Calculated properties

monoclinic HfO2 (space group P21/c), scandium-for-hafnium substitution complexed with a scandium-for-hafnium substitution, in its lowest form at each charge by DD-r²SCAN (remark: the pair may not be bound; not checked against measurements) → minimum principal component of the elastic dipole tensor, charge state -2, Fermi level at the valence band maximum (positive for expansion) -1.6 eV, intermediate principal component of the defect elastic dipole in charge state -2, Fermi energy at the valence-band maximum, positive for a defect that expands the host 0.4 eV, largest principal value of the elastic dipole tensor in charge state -2 with the Fermi level at the VBM (positive for lattice expansion) 8.8 eV
4H-SiC, silicon monovacancy complexed with a phosphorus-for-silicon substitution, in its lowest form at each charge by DD-r²SCAN (remark: the spin is unsure; not checked against measurements) → P_min (q = 0), lowest principal value of the elastic dipole tensor Pij (P > 0 for expansion) -1.6 eV, intermediate eigenvalue of the elastic dipole tensor in charge state 0 (positive for lattice expansion) -0.2 eV, elastic dipole tensor, max. principal value (q = 0, > 0 for expansion) 1.1 eV